Calculated properties

Q: What does r2SCAN+rVV10 give for one HF molecule in SiO$_{2}$ (amorphous, densified) (passing through a ring of 10 Si and 10 O at one periodic cell's bottleneck, centred 1.78 Å from the nearest atom of the undisturbed structure, closest contact 1.57 Å between H of the gas and O of the glass) (remark: not checked against measurements; the glass is a bond-switching model)?
A: The barrier to permeation (highest point of the easiest path through the glass, relative to the free gas) is 0.55 eV, the barrier to diffusion (highest point of the easiest path through the glass, relative to the lowest site) is 1.03 eV and the zero-point correction to the barrier to permeation is 0.09 eV.

Task: estimate the r2SCAN+rVV10 result for one H2 molecule in carbon-doped oxide (SiCOH) with one CH3 for every three Si (amorphous Si$_{30}$C$_{10}$O$_{55}$H$_{30}$ model) (bottleneck of the migration path in one cell (ring of 13 Si, 13 O), centred 1.55 Å from the nearest unperturbed host atom, with a shortest contact of 2.10 Å between H and H) (remark: not checked against measurements; the glass is a bond-switching model).
Answer: barrier to permeation (highest point of the easiest path through the glass, relative to the free gas) 0.23 eV, barrier to diffusion (highest point of the easiest path through the glass, relative to the lowest site) 0.34 eV and zero-point correction to the barrier to permeation 0.08 eV

Q: What does r2SCAN on r2SCAN+rVV10 geometries give for one NH3 molecule in organosilicate glass (SiCOH) with two methyl groups to three Si (modelled as Si27C18O45H54) (at one cell's bottleneck, centred 1.74 Å from the nearest atom of the undisturbed glass, closest contact H to H 2.08 Å) (remark: not checked against measurements; the glass is a bond-switching model; a lower path may be missing; the top is approximate, as no saddle converged)?
A: The barrier to permeation (highest point of the easiest path through the glass, relative to the free gas) is 0.29 eV and the barrier to diffusion (highest point of the easiest path through the glass, relative to the lowest site) is 0.58 eV.

Q: What does PBE0-D3(BJ) on r2SCAN+rVV10 geometries give for one NH3 molecule in amorphous sp²-bonded BN (at one cell's bottleneck, in a ring of 8 B and 8 N atoms, centred 2.24 Å from the nearest atom of the undisturbed glass, closest contact H to N 2.07 Å) (remark: not checked against measurements; the glass is a bond-switching model; for the intact gas, which may also react with the glass; a lower path may be missing)?
A: The barrier to permeation (highest point of the easiest path through the glass, relative to the free gas) is 1.36 eV and the barrier to diffusion (highest point of the easiest path through the glass, relative to the lowest site) is 2.73 eV.

Task: estimate the PBE0-D3(BJ) on r2SCAN+rVV10 geometries result for one Ne atom in a-ZrO$_{2}$ (passing through a ring of 5 Zr and 5 O at one periodic cell's bottleneck, centred 1.61 Å from the nearest atom of the undisturbed structure, closest contact 2.12 Å between Ne of the gas and O of the glass) (remark: not checked against measurements; a learned potential made the glass; bonds of the glass change).
Answer: barrier to permeation (highest point of the easiest path through the glass, relative to the free gas) 3.19 eV and barrier to diffusion (highest point of the easiest path through the glass, relative to the lowest site) 2.73 eV

Task: estimate the PBE0-D3(BJ) on r2SCAN+rVV10 geometries result for one H2 molecule in a-GeS$_{2}$ (passing through a ring of 9 Ge and 9 S at one periodic cell's bottleneck, centred 2.64 Å from the nearest atom of the undisturbed structure, closest contact 2.81 Å between H of the gas and S of the glass) (remark: not checked against measurements; a learned potential made the glass; one of the path's saddles is unconfirmed, so the barrier may be too low).
Answer: barrier to permeation (highest point of the easiest path through the glass, relative to the free gas) 0.08 eV and barrier to diffusion (highest point of the easiest path through the glass, relative to the lowest site) 0.21 eV

Task: estimate the rev-vdW-DF2 on r2SCAN+rVV10 geometries result for one CO molecule in amorphous hydrogenated silicon carbonitride (a-SiCN:H) containing 39 at.% hydrogen (Si$_{36}$N$_{22}$C$_{28}$H$_{54}$ model) (one amorphous cell, at the diffusion path's bottleneck, nearest atom 2 Å from its center in the gas-free matrix, minimum penetrant–matrix distance C–H 2.14 Å) (remark: not checked against measurements; the glass is a bond-switching model; for the intact gas, which may also react with the glass).
Answer: barrier to permeation (highest point of the easiest path through the glass, relative to the free gas) 0.43 eV and barrier to diffusion (highest point of the easiest path through the glass, relative to the lowest site) 0.61 eV

Q: What does r2SCAN on r2SCAN+rVV10 geometries give for one CH4 molecule in amorphous SiO2 with one OH group to six Si (modelled as Si36O75H6) (at one cell's bottleneck, in a ring of 12 Si and 12 O atoms, centred 2.35 Å from the nearest atom of the undisturbed glass, closest contact H to O 2.11 Å) (remark: not checked against measurements; the glass is a bond-switching model)?
A: The barrier to permeation (highest point of the easiest path through the glass, relative to the free gas) is 0.89 eV and the barrier to diffusion (highest point of the easiest path through the glass, relative to the lowest site) is 1.01 eV.